Simulation summary

With DD-RSH-CAM, we obtain for the Bi<sub>As</sub> defect in alpha-arsenic telluride (No. 12) (4i Wyckoff site, 3 Te neighbours, mean distance 2.67 Å) a distance from the Bi atom to its nearest neighbour, Te (charge 0) of 2.89 Å and a displacement of the Bi atom from the lattice site (charge 0) of 0.35 Å.